Relaxed structures from a DFT study of a regular O atom near the interface of Al2O3 on cation-terminated In0.5Ga0.5As(001)

They can include metastable forms and reference structures, such as a clean host or a free molecule. Learned potentials proposed many of the starting structures, and made any amorphous part.

A reaction's end (Al58As48Ga28H3In28O98, charge +1), relaxed in r2SCAN:
263
Lattice="11.849 0 0 0 11.7451 0 0.4268 0.5867 31.418" pbc="T T T"
In 6.524 5.676 0.031
In 0.552 0.064 0.129
O 7.869 10.571 0.148
Ga 2.624 3.351 0.233
In 11.45 6.662 0.239
In 6.09 11.743 0.501
Ga 2.965 9.133 0.898
Ga 8.974 9.256 0.859
H 9.44 4.111 1.182
As 7.668 1.835 1.484
As 4.364 4.788 1.484
As 1.727 1.69 1.843
As 1.56 7.461 1.843
As 7.556 7.471 1.794
As 10.444 4.945 1.946
As 10.579 10.759 1.852
As 4.43 10.602 2.076
In 5.949 3.319 2.997
Ga 9.056 0.391 3.136
In 0.123 3.184 3.226
Ga 3.122 6.089 3.214
In 6.038 8.968 3.346
In 0.127 9.137 3.333
Ga 3.047 0.378 3.431
Ga 8.923 6.21 3.399
As 7.681 10.594 4.606
As 4.529 1.844 4.698
As 10.294 1.831 4.706
As 7.537 4.641 4.68
As 1.735 4.658 4.684
As 4.349 7.596 4.753
As 10.348 7.674 4.772
As 1.714 10.579 4.809
In 6.074 0.277 6.134
In 11.9 0.328 6.179
Ga 3.099 3.241 6.181
Ga 8.93 3.245 6.189
In 5.995 6.137 6.189
In 0.129 6.15 6.165
Ga 3.054 9.102 6.248
Ga 8.986 9.161 6.181
As 1.702 1.776 7.619
As 10.341 4.695 7.618
As 7.606 7.657 7.607
As 4.456 10.583 7.634
As 7.616 1.75 7.659
As 4.418 4.689 7.676
As 1.685 7.627 7.67
As 10.335 10.593 7.661
Ga 3.06 0.296 9.086
Ga 8.983 0.298 9.134
In 6.022 3.222 9.135
In 11.938 3.226 9.108
Ga 3.054 6.158 9.119
Ga 8.986 6.185 9.07
In 6.015 9.096 9.124
In 11.916 9.097 9.121
As 1.675 10.581 10.548
As 10.358 1.749 10.592
As 4.41 1.755 10.574
As 1.667 4.723 10.57
As 7.635 4.727 10.555
As 4.429 7.596 10.581
As 10.34 7.603 10.582
As 7.621 10.559 10.581
In 6.051 0.319 12.038
Ga 3.034 3.247 12
Ga 8.999 3.261 12.018
Ga 3.01 9.063 11.972
Ga 8.964 9.06 12.035
In 11.946 0.273 12.083
In 6.054 6.163 12.084
In 11.94 6.161 12.097
As 4.398 10.521 13.36
As 1.66 1.842 13.488
As 7.634 1.837 13.486
As 4.419 4.67 13.487
As 1.671 7.667 13.55
As 10.319 10.502 13.497
As 10.364 4.66 13.558
As 7.659 7.607 13.583
Ga 3.077 0.29 14.742
Ga 8.993 0.313 14.882
Ga 3.058 6.139 14.929
In 5.987 9.154 14.898
In 5.971 3.208 15.013
In 11.932 3.231 15.116
Ga 9.021 6.084 15.07
In 11.806 9.005 15.067
As 1.613 10.716 16.195
As 4.499 1.48 16.33
As 7.464 10.785 16.297
As 4.501 7.576 16.377
As 10.364 1.595 16.497
As 7.651 4.552 16.527
As 1.78 4.723 16.485
As 10.384 7.451 16.683
Ga 2.906 9.073 17.397
Ga 8.758 9.127 17.482
Ga 3.076 2.919 17.625
In 6.419 6.451 17.783
In 0.43 0.493 17.998
Ga 8.876 2.831 18.009
O 1.534 8.019 18.138
In 6.088 0.405 18.271
In 0.509 6.199 18.295
O 7.381 8.173 18.374
O 1.622 2.131 18.576
O 7.845 1.513 18.935
O 4.349 3.337 18.939
H 9.644 3.71 19.032
O 2.818 10.047 19.077
O 8.746 10.182 19.108
O 3.369 6.023 19.497
O 4.353 0.716 19.608
Al 1.364 9.005 19.571
Al 7.225 9.306 19.741
O 5.734 10.26 19.663
O 0.733 4.628 19.757
Al 4.589 4.848 19.775
O 6.078 5.842 19.781
O 11.51 9.349 19.811
O 11.661 11.774 19.933
Al 1.164 2.962 20.062
Al 10.196 10.649 20.103
Al 4.053 10.8 20.134
O 11.813 6.972 20.458
Al 4.397 2.26 20.575
Al 8.025 1.492 20.752
O 11.488 2.508 20.837
O 6.294 2.225 20.923
O 2.287 8.337 20.93
Al 3.11 6.824 20.977
O 9.588 0.506 21.115
O 2.616 2.929 21.077
Al 0.476 5.524 21.236
O 7.211 8.224 21.183
Al 6.216 6.725 21.343
Al 11.025 8.353 21.313
O 4.764 4.042 21.37
O 9.614 9.554 21.395
O 8.586 3.111 21.515
Al 11.444 0.836 21.597
O 3.212 10.638 21.792
Al 10.315 3.297 21.947
Al 6.74 3.705 21.922
O 2.142 5.673 21.987
O 4.565 6.93 21.968
O 7.366 11.956 21.95
O 4.329 1.226 22.19
O 10.976 4.924 22.224
O 1.261 0.928 22.38
Al 3.092 4.083 22.413
O 6.943 5.457 22.358
O 9.912 7.406 22.451
Al 8.515 8.572 22.472
O 0.36 9.07 22.496
Al 2.181 9.262 22.451
Al 6.009 1.119 22.637
Al 8.996 11.521 22.811
Al 2.895 12.123 22.81
O 10.879 11.468 23.028
O 11.011 2.365 23.286
O 6.556 2.723 23.392
Al 10.283 6.042 23.467
O 1.623 3.748 23.58
O 2.909 8.11 23.612
O 4.17 4.743 23.694
O 8.573 9.982 23.652
Al 1.035 2.074 23.763
Al 3.825 6.558 23.772
O 7.63 7.705 23.821
Al 11.826 10.234 23.789
O 8.847 1.17 24.004
Al 7.254 6.015 24.046
O 1.804 10.328 24.067
O 8.96 5.195 24.245
O 6.182 0.494 24.426
O 2.816 1.269 24.368
O 11.756 6.373 24.423
Al 7.346 1.802 24.655
Al 1.191 5.12 24.676
O 5.324 6.813 24.68
Al 10.326 1.685 24.919
Al 2.413 8.966 25.08
Al 8.193 8.954 25.068
O 12.106 1.442 25.212
Al 5.053 4.619 25.223
O 6.809 4.783 25.249
O 2.62 5.971 25.206
O 11.032 9.556 25.204
O 6.373 9.561 25.376
O 9.486 7.586 25.549
Al 8.547 4.164 25.701
Al 11.414 7.767 25.688
O 10.236 3.35 25.838
Al 5.418 8.164 25.834
Al 3.74 1.435 25.873
Al 6.126 11.23 25.89
O 4.657 3.005 25.966
O 7.855 2.541 26.144
O 1.252 8.323 26.217
O 3.746 8.717 26.197
O 9.765 0.514 26.344
O 1.054 4.296 26.259
O 4.62 11.798 26.582
O 8.594 9.72 26.665
Al 10.297 10.491 26.65
Al 0.815 0.995 26.772
O 4.489 5.365 26.848
Al 2.61 5.101 26.968
O 11.142 6.555 27.039
Al 9.384 6.676 27.043
O 12.139 11.137 27.018
O 2.44 1.456 27.115
Al 11.489 3.62 27.069
O 6.543 7.486 27.066
O 8.683 5.08 27.238
O 6.993 12.054 27.264
Al 8.468 1.315 27.444
Al 2.627 8.063 27.576
Al 4.806 3.666 27.726
O 11.623 2.003 27.826
O 1.919 6.431 27.958
Al 7.62 8.869 28.009
Al 5.525 6.378 28.102
O 10.841 9.415 28.146
O 3.062 3.798 28.179
Al 12.111 6.178 28.432
O 4.153 7.559 28.442
O 6.047 9.727 28.432
Al 5.422 12.112 28.382
O 4.905 2.104 28.487
O 6.132 4.692 28.48
O 8.844 7.481 28.454
Al 0.453 10.281 28.516
Al 7.847 4.439 28.671
O 11.742 4.458 28.662
O 2.036 9.469 28.682
Al 3.074 1.939 28.764
O 8.446 2.779 28.791
O 9.298 12.207 28.927
Al 10.894 1.144 29.203
O 3.714 11.899 29.177
Al 9.989 8.487 29.426
Al 5.209 8.577 29.436
O 8.483 9.58 29.441
O 6.215 7.146 29.732
O 11.441 7.179 29.655
O 11.946 11.569 29.706
Al 3.045 10.456 29.792
Al 8.107 11.21 29.808
O 1.677 2.093 29.91
O 6.534 12.041 29.854
Al 0.59 3.5 30.018
O 10.862 2.519 30.417
O 8.27 4.836 30.375
Ga 9.009 3.068 30.649
H 4.056 3.296 30.645
O 4.22 9.38 30.613
O 1.412 4.625 31.073
O 10.432 8.806 31.148
O 2.191 10.738 31.298

A reaction's end (Al58As48Ga28H3In28O98, charge +1), relaxed in r2SCAN:
263
Lattice="11.849 0 0 0 11.7451 0 0.4268 0.5867 31.418" pbc="T T T"
O 7.892 10.616 0.125
In 0.55 0.082 0.151
Ga 2.585 3.325 0.235
In 5.99 6.224 0.41
In 11.31 6.556 0.351
In 6.083 0.013 0.479
Ga 2.942 9.142 0.925
Ga 8.988 9.314 0.86
As 7.639 1.876 1.44
As 10.041 4.691 1.628
As 4.185 4.796 1.634
As 1.503 7.477 1.829
As 1.636 1.758 1.879
As 7.547 7.644 1.938
As 10.572 10.805 1.875
As 4.394 10.656 2.063
In 5.957 3.374 3.017
Ga 9.048 0.461 3.145
In 11.799 3.393 3.075
Ga 8.973 6.112 3.291
Ga 2.975 6.162 3.319
In 0.106 9.151 3.34
Ga 2.994 0.43 3.419
In 5.985 9.107 3.452
As 4.493 1.887 4.682
As 10.298 1.915 4.681
As 1.617 4.668 4.699
As 7.522 4.694 4.689
As 10.295 7.671 4.722
As 7.672 10.694 4.651
As 4.307 7.649 4.785
As 1.684 10.615 4.807
In 6.036 0.35 6.16
In 11.867 0.38 6.153
Ga 3.045 3.276 6.164
Ga 8.903 3.266 6.182
In 5.965 6.179 6.193
In 11.914 6.197 6.174
Ga 8.968 9.177 6.161
Ga 3.013 9.149 6.268
As 1.674 1.803 7.618
As 10.297 4.726 7.627
As 7.583 7.692 7.607
As 4.428 10.626 7.643
As 10.315 10.624 7.639
As 7.592 1.799 7.679
As 4.378 4.72 7.661
As 1.644 7.661 7.675
Ga 3.032 0.331 9.092
Ga 8.961 0.32 9.124
In 5.987 3.269 9.136
In 11.911 3.259 9.1
Ga 3.022 6.189 9.111
Ga 8.954 6.215 9.076
In 5.991 9.131 9.121
In 11.886 9.139 9.12
As 4.389 1.786 10.576
As 10.339 1.772 10.585
As 1.647 4.747 10.567
As 7.607 4.758 10.564
As 4.408 7.622 10.574
As 10.318 7.634 10.581
As 1.654 10.609 10.552
As 7.604 10.584 10.58
In 6.034 0.346 12.032
Ga 3.014 3.273 12
Ga 8.981 3.282 12.011
Ga 2.993 9.086 11.968
Ga 8.945 9.084 12.036
In 11.925 0.301 12.082
In 6.031 6.196 12.087
In 11.921 6.188 12.089
As 4.388 10.541 13.355
As 1.649 1.86 13.489
As 7.624 1.854 13.485
As 4.404 4.691 13.486
As 1.66 7.684 13.547
As 10.306 10.523 13.498
As 10.352 4.679 13.552
As 7.647 7.628 13.586
Ga 3.067 0.305 14.74
Ga 8.986 0.333 14.883
Ga 3.047 6.156 14.927
In 5.977 9.176 14.895
In 5.962 3.227 15.004
In 11.925 3.252 15.11
Ga 9.012 6.098 15.066
In 11.798 9.023 15.061
As 1.611 10.723 16.196
As 4.504 1.489 16.322
As 7.467 10.792 16.301
As 4.497 7.589 16.372
As 10.366 1.611 16.496
As 7.645 4.561 16.524
As 1.781 4.731 16.484
As 10.385 7.459 16.678
Ga 2.904 9.08 17.396
Ga 8.762 9.13 17.48
Ga 3.084 2.924 17.618
In 6.413 6.461 17.776
In 0.431 0.501 17.995
Ga 8.879 2.845 18.005
O 1.544 8.015 18.145
In 6.097 0.409 18.263
In 0.507 6.202 18.29
O 7.384 8.176 18.371
O 1.639 2.128 18.574
O 7.863 1.51 18.929
O 4.36 3.333 18.938
H 9.64 3.727 19.031
O 2.827 10.043 19.083
O 8.761 10.173 19.116
O 3.397 6.024 19.504
O 4.366 0.709 19.603
Al 1.381 8.998 19.58
Al 7.235 9.303 19.741
O 5.744 10.251 19.672
O 0.763 4.626 19.754
Al 4.611 4.842 19.774
O 6.097 5.839 19.778
O 11.526 9.34 19.823
O 11.679 11.765 19.932
Al 1.186 2.959 20.059
Al 10.214 10.64 20.104
Al 4.067 10.793 20.135
O 11.834 6.967 20.465
Al 4.415 2.254 20.567
Al 8.049 1.479 20.743
O 11.509 2.499 20.826
O 6.315 2.21 20.916
O 2.308 8.331 20.941
Al 3.139 6.822 20.983
O 9.611 0.496 21.116
O 2.635 2.924 21.081
Al 0.511 5.518 21.231
O 7.233 8.214 21.181
Al 6.238 6.716 21.341
Al 11.045 8.347 21.319
O 4.788 4.032 21.369
O 9.633 9.553 21.408
O 8.608 3.098 21.509
Al 11.462 0.829 21.597
O 3.232 10.628 21.801
Al 10.338 3.287 21.936
Al 6.76 3.687 21.915
O 7.386 11.934 21.934
O 2.171 5.669 21.994
O 4.593 6.929 21.982
O 4.353 1.219 22.179
O 11.012 4.91 22.217
O 6.968 5.439 22.345
O 1.282 0.913 22.373
Al 3.119 4.075 22.416
O 9.932 7.396 22.454
Al 8.531 8.557 22.47
O 0.379 9.057 22.505
Al 2.199 9.254 22.463
Al 6.033 1.103 22.619
Al 9.013 11.495 22.801
Al 2.92 12.123 22.798
O 10.895 11.455 23.038
O 11.035 2.342 23.27
O 6.582 2.702 23.384
Al 10.324 6.027 23.455
O 1.644 3.738 23.582
O 2.925 8.097 23.627
O 4.19 4.738 23.698
O 8.579 9.962 23.657
Al 1.06 2.06 23.755
Al 3.842 6.549 23.773
O 7.637 7.678 23.813
Al 11.841 10.219 23.799
O 8.86 1.149 23.993
Al 7.313 5.978 24.023
O 1.815 10.312 24.085
O 9 5.16 24.209
O 6.201 0.465 24.406
O 2.842 1.272 24.353
O 11.782 6.353 24.433
Al 7.36 1.776 24.649
Al 1.222 5.101 24.688
O 5.317 6.774 24.728
Al 10.351 1.64 24.894
Al 8.2 8.926 25.064
Al 2.428 8.954 25.095
O 12.13 1.397 25.191
Al 5.076 4.665 25.239
O 6.846 4.773 25.239
O 2.648 5.948 25.237
O 11.045 9.528 25.21
O 6.38 9.519 25.383
O 9.494 7.554 25.542
Al 8.589 4.13 25.658
Al 11.433 7.744 25.694
O 10.266 3.31 25.814
Al 3.769 1.446 25.857
Al 5.418 8.133 25.872
Al 6.133 11.2 25.868
O 4.68 3.024 25.967
O 7.878 2.524 26.136
O 1.265 8.302 26.228
O 3.752 8.704 26.221
O 1.076 4.272 26.265
O 9.782 12.223 26.324
O 4.634 11.792 26.554
O 8.605 9.684 26.666
Al 10.307 10.458 26.654
Al 0.845 0.956 26.751
O 4.519 5.357 26.902
Al 2.622 5.084 26.995
Al 9.401 6.666 27.046
O 12.145 11.107 27.03
O 2.461 1.444 27.092
Al 11.51 3.584 27.053
O 11.157 6.554 27.059
O 6.537 7.467 27.123
O 8.732 5.048 27.189
O 7.01 12.024 27.234
Al 8.484 1.272 27.423
Al 2.62 8.038 27.59
Al 4.83 3.652 27.737
O 11.653 1.967 27.803
O 1.908 6.408 27.987
Al 7.615 8.855 28.007
O 3.083 3.774 28.19
Al 5.532 6.361 28.17
O 10.841 9.38 28.163
O 6.028 9.744 28.388
Al 5.435 12.072 28.36
O 4.927 2.078 28.475
O 6.182 4.677 28.525
Al 12.097 6.156 28.473
O 8.835 7.446 28.464
O 4.147 7.54 28.458
Al 0.459 10.24 28.526
Al 7.894 4.365 28.573
O 11.728 4.422 28.649
Al 3.095 1.907 28.745
O 2.041 9.441 28.701
O 8.426 2.707 28.797
O 9.33 12.16 28.894
O 3.722 11.871 29.148
Al 10.937 1.077 29.164
Al 9.975 8.464 29.449
Al 5.179 8.618 29.402
O 8.459 9.559 29.44
O 11.352 7.097 29.709
O 11.979 11.527 29.712
O 6.179 7.199 29.817
Al 3.031 10.459 29.81
Al 8.117 11.202 29.795
O 6.54 12.016 29.831
O 1.714 2.067 29.899
Al 0.614 3.464 29.986
O 8.608 4.817 30.181
H 9.263 5.516 30.309
O 10.916 2.434 30.386
Ga 9.109 2.961 30.648
O 4.221 9.389 30.623
H 4.102 3.342 30.697
O 1.409 4.612 31.024
O 10.393 8.798 31.17
O 2.199 10.766 31.315

A reaction's end (Al58As48Ga28H3In28O98, charge +1), relaxed in r2SCAN:
263
Lattice="11.849 0 0 0 11.7451 0 0.4268 0.5867 31.418" pbc="T T T"
In 0.488 0.122 0.04
In 6.517 5.671 0.028
O 7.889 10.621 0.114
Ga 2.713 3.298 0.233
In 11.463 6.676 0.261
In 6.043 11.673 0.425
Ga 8.988 9.303 0.838
Ga 2.897 9.15 0.851
H 8.32 2.31 1.019
As 4.386 4.762 1.523
As 10.324 4.754 1.692
As 7.548 7.493 1.738
As 1.708 1.659 1.812
As 1.543 7.472 1.857
As 10.553 10.797 1.891
As 7.376 1.56 1.988
As 4.391 10.577 2.054
In 0.079 3.165 3.145
In 5.819 3.341 3.205
Ga 3.097 6.078 3.218
Ga 8.862 6.105 3.261
In 5.999 8.93 3.319
In 0.072 9.125 3.338
Ga 9.048 0.247 3.369
Ga 2.989 0.34 3.419
As 10.315 1.829 4.743
As 1.687 4.619 4.652
As 7.535 4.643 4.718
As 10.304 7.562 4.692
As 7.618 10.476 4.709
As 4.426 1.775 4.778
As 4.331 7.572 4.761
As 1.681 10.541 4.817
In 0.1 6.116 6.144
In 6.033 0.237 6.188
In 11.897 0.304 6.21
Ga 3.018 3.206 6.211
Ga 8.93 3.224 6.217
In 5.982 6.133 6.217
Ga 8.963 9.029 6.195
Ga 3.027 9.075 6.256
As 10.33 4.68 7.639
As 10.311 10.531 7.636
As 1.664 1.749 7.674
As 7.6 1.726 7.666
As 4.385 4.661 7.666
As 1.654 7.592 7.661
As 7.585 7.609 7.667
As 4.417 10.544 7.668
Ga 3.04 0.272 9.121
Ga 8.968 0.252 9.124
In 5.998 3.203 9.135
In 11.907 3.208 9.145
Ga 3.033 6.133 9.117
Ga 8.975 6.146 9.109
In 11.901 9.072 9.123
In 5.995 9.077 9.156
As 4.4 1.735 10.587
As 10.332 1.71 10.597
As 1.654 4.706 10.581
As 7.614 4.692 10.571
As 4.407 7.566 10.589
As 10.332 7.583 10.596
As 7.609 10.54 10.595
As 1.653 10.552 10.561
Ga 3.025 3.234 12.008
Ga 8.983 3.23 12.028
Ga 2.999 9.043 11.983
Ga 8.957 9.043 12.046
In 6.047 0.308 12.054
In 11.933 0.254 12.094
In 6.042 6.146 12.094
In 11.936 6.149 12.112
As 4.392 10.505 13.362
As 1.653 1.827 13.488
As 7.628 1.821 13.505
As 4.409 4.657 13.494
As 10.311 10.485 13.508
As 10.356 4.64 13.557
As 7.65 7.593 13.586
As 1.665 7.656 13.562
Ga 3.075 0.281 14.744
Ga 8.996 0.303 14.895
Ga 3.057 6.132 14.936
In 5.987 9.149 14.904
In 5.968 3.204 15.02
In 11.935 3.224 15.118
Ga 9.019 6.072 15.069
In 11.807 9.002 15.081
As 1.615 10.715 16.201
As 4.503 1.472 16.327
As 7.466 10.777 16.302
As 4.503 7.57 16.38
As 10.378 1.584 16.498
As 7.649 4.552 16.526
As 1.776 4.723 16.485
As 10.382 7.443 16.684
Ga 2.912 9.07 17.399
Ga 8.771 9.13 17.491
Ga 3.086 2.924 17.614
In 6.433 6.463 17.785
In 0.447 0.496 18.015
Ga 8.893 2.837 17.995
O 1.537 8.021 18.139
In 6.101 0.41 18.273
In 0.505 6.208 18.297
O 7.39 8.185 18.381
O 1.639 2.14 18.57
O 7.872 1.511 18.913
O 4.36 3.352 18.923
H 9.663 3.727 19.006
O 2.831 10.043 19.075
O 8.77 10.186 19.113
O 3.4 6.046 19.494
O 4.354 0.722 19.583
Al 1.374 9.004 19.576
Al 7.242 9.322 19.747
O 5.749 10.273 19.66
O 0.764 4.647 19.751
Al 4.608 4.859 19.765
O 6.1 5.851 19.778
O 11.521 9.354 19.816
O 11.696 11.777 19.948
Al 1.185 2.977 20.053
Al 10.22 10.664 20.112
Al 4.064 10.808 20.128
O 11.829 6.983 20.461
Al 4.408 2.268 20.554
Al 8.053 1.495 20.731
O 11.501 2.521 20.798
O 6.312 2.222 20.883
O 2.3 8.342 20.935
Al 3.139 6.839 20.978
O 9.616 0.515 21.102
O 2.636 2.951 21.07
Al 0.508 5.537 21.235
O 7.233 8.236 21.183
Al 6.24 6.737 21.342
Al 11.041 8.365 21.322
O 4.793 4.047 21.354
O 9.63 9.574 21.409
O 8.605 3.119 21.482
Al 11.464 0.866 21.615
O 3.231 10.638 21.786
Al 10.336 3.307 21.918
Al 6.749 3.712 21.886
O 7.385 11.944 21.903
O 2.171 5.686 21.982
O 4.593 6.954 21.972
O 4.344 1.224 22.152
O 11.007 4.928 22.215
O 6.971 5.461 22.339
O 1.29 0.941 22.367
Al 3.117 4.098 22.414
O 9.932 7.413 22.455
Al 8.531 8.577 22.48
O 0.375 9.074 22.508
Al 2.195 9.269 22.455
Al 6.026 1.115 22.582
Al 9.018 11.509 22.788
Al 2.916 12.128 22.793
O 10.899 11.47 23.03
O 11.053 2.339 23.228
O 6.559 2.724 23.341
Al 10.327 6.047 23.463
O 1.651 3.765 23.588
O 2.921 8.118 23.621
O 4.201 4.768 23.679
O 8.585 9.985 23.661
Al 1.086 2.079 23.767
Al 3.849 6.577 23.776
O 7.639 7.705 23.818
Al 11.845 10.245 23.802
O 8.869 1.188 23.936
Al 7.324 6.002 24.02
O 1.827 10.349 24.06
O 8.998 5.191 24.216
O 2.842 1.302 24.335
O 6.203 0.484 24.355
O 11.797 6.377 24.424
Al 7.363 1.802 24.584
Al 1.233 5.125 24.703
O 5.313 6.813 24.73
Al 10.359 1.682 24.863
Al 2.439 8.997 25.083
Al 8.212 8.953 25.079
O 12.137 1.464 25.211
Al 5.081 4.679 25.223
O 6.845 4.803 25.233
O 2.677 5.955 25.243
O 11.06 9.569 25.226
O 6.39 9.552 25.38
O 9.507 7.58 25.537
Al 8.58 4.152 25.678
Al 11.442 7.782 25.682
Al 3.743 1.472 25.85
O 10.274 3.361 25.758
Al 6.118 11.236 25.818
O 4.667 3.043 25.947
Al 5.428 8.168 25.877
O 7.861 2.535 26.063
O 1.282 8.325 26.202
O 3.763 8.772 26.209
O 9.795 0.507 26.25
O 1.078 4.317 26.286
O 4.617 11.81 26.518
O 8.626 9.71 26.684
Al 10.323 10.514 26.68
Al 0.789 1.056 26.813
O 4.571 5.364 26.905
Al 2.657 5.116 27.002
O 11.171 6.587 27.04
Al 9.407 6.667 27.036
O 2.447 1.484 27.098
Al 11.461 3.679 27.052
O 6.593 7.488 27.081
O 12.129 11.19 27.06
O 8.768 5.049 27.227
O 6.991 12.048 27.181
Al 8.502 1.275 27.328
Al 2.63 8.107 27.579
Al 4.892 3.663 27.716
O 11.618 2.092 27.851
O 1.953 6.462 27.974
Al 7.651 8.853 28.014
Al 5.627 6.337 28.117
O 3.133 3.808 28.201
O 10.85 9.464 28.211
Al 5.453 12.086 28.314
O 4.96 2.085 28.441
Al 12.141 6.227 28.43
O 4.19 7.569 28.402
O 6.074 9.729 28.439
O 8.896 2.671 28.52
O 6.311 4.609 28.466
O 8.883 7.473 28.451
Al 12.231 10.439 28.619
Al 3.142 1.926 28.724
Al 8.055 4.213 28.667
O 11.794 4.511 28.66
O 1.976 9.532 28.685
O 9.268 12.057 28.79
O 3.762 11.886 29.13
Al 10.567 1.46 29.177
Al 10.004 8.485 29.443
Al 5.213 8.573 29.42
O 8.453 9.511 29.511
O 6.202 7.117 29.743
O 11.431 7.165 29.683
O 11.753 11.807 29.716
Al 3.05 10.47 29.752
Al 8.113 11.176 29.765
O 6.552 12.041 29.804
O 1.8 2.1 29.899
Al 0.773 3.535 29.924
O 8.399 4.783 30.374
O 10.978 2.739 30.514
O 4.2 9.38 30.591
H 4.204 3.231 30.713
O 1.562 4.638 31.024
O 10.472 8.835 31.167
O 2.146 10.774 31.232
Ga 9.846 4.058 31.26
